Calculated properties

* adsorbate-free Ta(110), surface Ta atom (bonded to 10 Ta, and to 2 Si of the adsorbate; level with the adsorbate-free surface's top heavy atom) beside the adsorbed product of the step Si2H6 → SiH3* + SiH3*, coverage 0.81 × 10¹⁴ cm⁻²: RPBE ΔSCF on r²SCAN+rVV10 geometries (remark: its lab check passed, but had no case like this; the product may have lower forms) core-level Ta 4f7/2 binding energy (from the Fermi level, calibrated to one measured line) 21.62 eV, core-level Ta 4f7/2 binding-energy shift (relative to the substrate's own line) 0.06 eV
* clean, distorted cubic TaN(100) surface, surface Ta atom (bonded to 5 N, and to F of the adsorbate; 0.6 Å below the adsorbate-free surface's top heavy atom; one of 2 alike) beside intact adsorbed BF3, coverage 0.65 × 10¹⁴ cm⁻²: PBEsol ΔSCF on r²SCAN+rVV10 geometries (remark: its lab check passed, but had no case like this; the thin slab distorts; the surface is metastable, as it has a lower form; the slab is probably too thin, so it may be 0.4 eV off; its calibration, in a metal, may not carry over) core-level Ta 4f7/2 binding energy (from the Fermi level, calibrated to one measured line) 23.80 eV